Computed values

[DFT-PBEsol] cryolite-type FeNa3F6, neutral point defect Va_F (site 1 of 3), 40 atoms per supercell, pure elements as reference: defect formation enthalpy ΔH_f = 3.9 eV
[MS1] Nb4InTe4Se4 [F-43m], neutral Nb-on-Se antisite, 52-atom cell, from the pure elements (remark: doubtful: it includes the strain energy of another functional's geometry): defect formation enthalpy ΔH_f = 3.7 eV
[r2SCAN+D3(BJ)] Mg2TiO4 [Pbam], neutral Ti vacancy, 28-atom cell, from the pure elements: defect formation enthalpy ΔH_f = 16.1 eV
[GAM] monoclinic Ga6Ni5 [#12], neutral point defect O_i, Ni-rich limit, 33-atom supercell (remark: doubtful: it includes the strain energy of another functional's geometry): defect formation enthalpy ΔH_f = 0.3 eV
[DFT-r2SCAN] La2ZrPd9 [P4/mmm], neutral Zr-on-La antisite, 24-atom cell, from the pure elements: defect formation enthalpy ΔH_f = 0.1 eV
[r2SCAN+SOC] orthorhombic ordered W0.5Mo1.5CuAl5 [#65], neutral point defect Va_Cu, 32 atoms per supercell, pure elements as reference: defect formation enthalpy ΔH_f = 1.5 eV
[DFT-PBEsol] In4Ga2P5As [Pm], neutral Ga vacancy (next to 4 P), 24-atom cell, from the pure elements (remark: doubtful): defect formation enthalpy ΔH_f = 4.2 eV
[DFT-HSE06] hexagonal Hf3C2Sn [#194], neutral point defect B_i, 36 atoms per supercell, pure elements as reference (remark: doubtful: it includes the strain energy of another functional's geometry): defect formation enthalpy ΔH_f = 3.1 eV